At the HSE06 level, orthorhombic ScCeS3 in Pnma shows a calculated direct band gap of 2.82 eV.